Within a mean-field microkinetic model on optB88-vdW//rev-vdW-DF2 (worse than guessing on published processes), thermal ALD of Ni2Si on Ni-terminated δ-Ni2Si(100) (axes b < a < c) from Ni(iPr-dad)2, then SiHCl3, then H2 (doses: 10 Pa for 2 s then 100 Pa for 10 s then 100 Pa for 10 s, with 5 s purges, iPr-dad: 1,4-diisopropyl-1,4-diazabutadiene) (remark: this model missed its lab check; growth from the precursor alone may be false; the model has no sink for the precursor's carbon, so any that stays limits growth; some by-products' volatility is assumed; unlimited, CVD-like growth from an endless supply of gas, off the film's composition, with solid C favoured) is found to have a net number of Ni atoms deposited per unit area per cycle at 300 °C of 42 atoms/nm² and a net number of Si atoms deposited per unit area per cycle at 300 °C of 7.0 atoms/nm².